Relaxed structures from a DFT study of the reaction SiH4* + Br* → SiH3* + HBr* on Si-terminated tetragonal WSi2(112) precovered with 6.4 Br per nm²

They can include metastable forms and reference structures, such as a clean host or a free molecule. Learned potentials proposed many of the starting structures, and made any amorphous part.

A slab (Br8Si60W24), relaxed in rev-vdW-DF2 with the first 48 atoms held:
92
Lattice="12.8777 0 0 -3.2607 9.6582 0 0 0 27.5" pbc="T T F"
Si 3.079 3.092 6
Si 9.518 3.092 6
Si -0.154 6.311 6
Si 6.285 6.311 6
Si 3.051 9.531 6
Si 9.49 9.531 6
Si 5.51 2.3 6.67
Si 11.949 2.3 6.67
Si 2.276 5.519 6.67
Si 8.715 5.519 6.67
Si -0.957 8.739 6.67
Si 5.482 8.739 6.67
W 1.479 1.485 7.322
W 7.918 1.485 7.322
W 4.685 4.705 7.322
W 11.124 4.705 7.322
W 1.451 7.924 7.322
W 7.89 7.924 7.322
Si 3.887 0.671 7.973
Si 10.326 0.671 7.973
Si 0.654 3.89 7.973
Si 7.093 3.89 7.973
Si 3.86 7.109 7.973
Si 10.299 7.109 7.973
Si 3.085 3.098 8.643
Si 9.524 3.098 8.643
Si -0.148 6.317 8.643
Si 6.29 6.317 8.643
Si 3.057 9.537 8.643
Si 9.496 9.537 8.643
W 5.493 2.283 9.294
W 11.932 2.283 9.294
W 2.26 5.503 9.294
W 8.699 5.503 9.294
W -0.973 8.722 9.294
W 5.465 8.722 9.294
Si 1.462 1.468 9.946
Si 7.901 1.468 9.946
Si 4.668 4.688 9.946
Si 11.107 4.688 9.946
Si 1.435 7.907 9.946
Si 7.874 7.907 9.946
Si 3.893 0.676 10.616
Si 10.332 0.676 10.616
Si 0.66 3.896 10.616
Si 7.099 3.896 10.616
Si 3.866 7.115 10.616
Si 10.304 7.115 10.616
W 9.525 3.083 11.295
W -0.17 6.324 11.255
W 6.292 6.303 11.255
W 3.04 9.538 11.26
W 9.499 9.53 11.289
W 3.094 3.085 11.365
Si 5.5 2.28 11.914
Si 2.255 5.503 11.917
Si 8.718 5.515 11.874
Si -1.001 8.748 11.896
Si 5.485 8.739 11.869
Si 11.934 2.278 12.006
Si 1.506 1.406 12.604
Si 4.682 4.73 12.647
Si 11.146 4.706 12.618
Si 1.51 7.899 12.572
Si 7.857 7.899 12.683
Si 7.9 1.441 12.805
W 3.875 7.137 13.126
W 10.327 0.594 13.166
W 0.685 3.946 13.209
W 7.096 3.914 13.158
W 10.311 7.135 13.195
W 3.951 0.697 13.263
Si 9.416 3.366 13.832
Si 6.18 6.227 13.853
Si 3.095 9.449 13.855
Si 9.425 9.458 13.93
Si 2.917 2.936 13.995
Si -0.319 7.981 14.114
Si 8.554 5.759 14.373
Si 5.929 2.135 14.55
Si 1.938 6.052 14.476
Si 5.646 8.581 14.486
Si -0.709 5.636 14.579
Si 0.283 2.05 14.738
Br 10.165 1.968 15.533
Br 0.08 9.553 15.827
Br 3.894 3.717 15.96
Br 6.539 1.635 16.712
Br -1.371 5.352 16.73
Br 2.05 6.495 16.721
Br 5.751 8.397 16.751
Br 0.58 1.89 16.976
